| compound | system | theory | remark | quadrupole coupling C_Q of ¹⁷O [MHz] | field-gradient asymmetry η |
|---|---|---|---|---|---|
| InGaZnO₄ (amorphous, quench rate = 270 K/ps) | O atom (bonded to 2 In and 1 Ga; 2.39 Å from the defect) at an O vacancy (charge 0; the missing O was bonded to 3 In and 1 Ga; nearest metals In at 1.5 Å, In at 2.1 Å, In at 2.4 Å, Ga at 2.8 Å and In at 3.7 Å) | DFT (r2SCAN) | such values missed their lab check; a learned potential made the glass | 3.89 | 0.68 |